At the ωB97X-D3(BJ) level, the abstraction Nb(CH₃)₃Cl₂(g) + CH₃(g) → Nb(CH₂)(CH₃)₂Cl₂(g) + CH₄(g) shows a C-H distance (reacting bond in the first reactant) of 1.10 Å, a C-H Mayer bond order (reacting bond in the first reactant) of 0.92, a Hirshfeld charge on the Nb in the first reactant of 0.79 e and a Hirshfeld charge on the C at the reaction site in the first reactant of -0.28 e.

According to r²SCAN, bcc Ta Σ3 (112)[1-10] symmetric tilt grain boundary containing Cu solute (one impurity atom per 0.80 nm²) (remark: only its sign was checked against measurements; the host has moments that may be an artifact) has a Rice-Wang change in the work of separation per solute atom (negative if embrittling) (solute at its most stable site on either fracture surface) of -1.32 eV and a change in the work of separation per area (solute at its most stable site on either fracture surface) of -0.26 J/m².

According to HSE, nitrogen on the oxygen site near the interface of a-HfO₂ on a-InGaZn₄O₇ (6.5 Å from interface 2 in a-InGaZn₄O₇, coordinated by 1 Ga, 1 In and 2 Zn) (remark: one site in one model; a metastable level; the glass itself may hold the carrier; includes a wider rearrangement of the stack; not converged with the cell's size; this method missed its lab check) has a transition level above valence band of amorphous InGaZn4O7 (+2/+1) of 2.08 eV, a transition level below conduction band of amorphous InGaZn4O7 (+2/+1) of 0.39 eV, a transition level above valence band of amorphous HfO2 (+2/+1) of 2.12 eV, a transition level below conduction band of amorphous HfO2 (+2/+1) of 3.44 eV, a transition level above valence band of amorphous InGaZn4O7 (+1/0) of 1.66 eV and a transition level below conduction band of amorphous InGaZn4O7 (+1/0) of 0.81 eV.

At the r2SCAN+rVV10 level, Rh(100) + 0.9 N/nm² (adsorbed on the bare surface) (A = 1.15 nm² per surface cell) (remark: its electronic state is in doubt) shows a mean Bader charge before the modification (surface Rh bonded to 1 N of the added atoms) of -0.04 e, a mean Bader charge after the modification (surface Rh bonded to 1 N of the added atoms) of 0.17 e, a mean length of the intact back bonds to Rh before the modification (surface Rh bonded to 1 N of the added atoms) of 2.650 Å and a mean length of the intact back bonds to Rh after the modification (surface Rh bonded to 1 N of the added atoms) of 2.684 Å.

According to HSE06 (partly with r2SCAN force constants) + T-matrix and Boltzmann transport, V on Zn's site in wurtzite ZnO (P63mc) (charge +1, 2 unpaired electrons, no free-carrier scattering, 1e20 defects/cm³, 300 K, relaxation-time approximation) (remark: the same calculation in r2SCAN missed its lab check on dopants that give free carriers; the defect's scattering is probably a little low; leaves out scattering by the defect's spin or reorientation) has a phonon frequency (below which 50% of the heat is carried) of 2.0 THz and a phonon mean free path (below which 50% of the heat is carried) of 170 nm.

According to DD-PBE0, hydrogen interstitial (H_i) in amorphous In-Si oxide with In:Si = 5:1 (155-atom cell, configuration 5, Fermi energy at the conduction band edge, ½H₂ reference) (remark: a learned potential made the glass; not checked against measurements) has a formation energy at the most stable site (charge +1) of -0.78 eV, a formation energy at the most stable site (charge -1, counting only the hydride at -1) of 0.85 eV and a formation energy at the most stable site (charge -1, as a hydroxyl beside two trapped electrons) of -0.42 eV.

At the HSE level, C incorporated on the La sublattice in hexagonal lanthanum sesquioxide (P-3m1) (overall spin moment 1 μB when the defect charge is +2, 0 μB when it is +1) (remark: the same atoms are lower as another defect; the host also self-traps holes; such energies were too low in their lab check) shows a vertical photoionization energy (hole release from charge +2) of 2.17 eV.

According to harmonic transition-state theory on r2SCAN+rVV10//rev-vdW-DF2, the reaction CpH* → (Cp)* + H* on Al/Cu-terminated θ-CuAl2(101) (remark: the same calculation in rev-vdW-DF2 missed its lab check on barriers) has a log10 of the forward rate constant in s⁻¹ (200 °C) of 8.9, a log10 of the forward rate constant in s⁻¹ (300 °C) of 9.9, a log10 of the forward rate constant in s⁻¹ (400 °C) of 10.6, a log10 of the backward rate constant in s⁻¹ (300 °C, per site at unit coverages) of 3.6 and a log10 of the reaction probability per collision from the gas (300 °C) of -0.4.

At the ωB97M-V/SMD//B3LYP-D4 level, the second transition state in the aqueous oxidation of the Ge-H bond of Ge(GeH3)2F-H (a cluster model of germanium) by peracetic acid (3 further explicit waters, etchant at 1 mol/L, multistep oxidation; at this point: Ge-O forms, H-O forms, Ge-H breaks and O-O breaks) (remark: probably too high, as this functional overestimates saddles with a long O-O bond) shows a Ge-H Wiberg bond order (bond to the leaving group) of 0.67, an intrinsic atomic orbital charge on the central Ge of 0.63 e, an intrinsic atomic orbital charge on the leaving H of 0.00 e and a Ge-O Wiberg bond order (forming bond) of 0.10.

At the RPBE//r2SCAN+rVV10 level, the etch step (*O)2SiF2 + HCl(g) + H2O(g) → (*O)SiClF2 + *OH + H2O(g) (HCl breaking the Si-O back bond, with H2O as the proton's relay; once the site has reacted with 1 HF) on hydroxylated α-cristobalite SiO₂(101) surface with a single-silanol density of 4.9 OH/nm² (A = 1.63 nm² per surface cell) (remark: not checked against measurements; a proton is already shared or passed in the adsorbed state) shows a co-adsorption energy of both molecules before reaction (negative if bound) of -0.35 eV.

At the optB88-vdW//rev-vdW-DF2 level, cyclo[CH2CH2CHCHCHCHCHCH] adsorbed on Al/Cu-terminated η2-CuAl(001) (axes b < c < a) (remark: the same calculation in rev-vdW-DF2 missed its lab check) shows an adsorption energy (negative if bound) of -2.79 eV and a formation energy (against CH4(g) and H2(g)) of 7.17 eV.

According to DD-RSH-CAM, Co on Hf's site in HfO2 (P42/nmc) has a distance from the Co atom to its nearest neighbour, O (charge +7) of 1.83 Å, a displacement of the Co atom from the lattice site (charge +7) of 0.56 Å, a distance from the Co atom to its nearest neighbour, O (charge +4) of 1.89 Å, a displacement of the Co atom from the lattice site (charge +4) of 0.44 Å, a distance from the Co atom to its nearest neighbour, O (charge -1) of 1.89 Å and a displacement of the Co atom from the lattice site (charge -1) of 0.05 Å.